| Compound | Space group | System | Method | Result |
|---|---|---|---|---|
| B$_2$Co$_2$La | I4/mmm | - | BEEF-vdW | lowest q = 0 optical phonon frequency ν$_{opt}$ (minus sign if imaginary) 126.7 1/cm |
| BiInO$_2$ | P6$_3$/mmc | -3.6% biaxial strain in the (11-20) plane, other dimensions held | r²SCAN+SOC | density of states N(E) averaged over approximately E$_F$ ± 0.2 eV 0.149 states/eV per atom; energy difference ΔE with respect to the unstrained lattice 44.51 meV atom⁻¹; half-trace of the in-plane stress tensor (compression negative) -12.90 GPa |
| InPO$_4$ (indium phosphate) | I4$_1$/amd | - | GGA-PBEsol | hole eff. mass (directional harmonic avg.) 3.808 m_e; G$_{VRH}$ 62.10 GPa; polycrystalline Young's modulus (Hill) 163.8 GPa; C11 238.1 GPa; C12 39.92 GPa |
| CuInSn | P6$_3$mc | - | PET-OMat-S (machine-learned potential) | C44 20.82 GPa; polycrystalline Poisson's ratio ν (Hill average) 0.373; longitudinal wave velocity of the polycrystalline aggregate 3.112 km s⁻¹; polycrystalline shear wave velocity 1.400 km s⁻¹; Debye temperature (elastic) 167.1 K |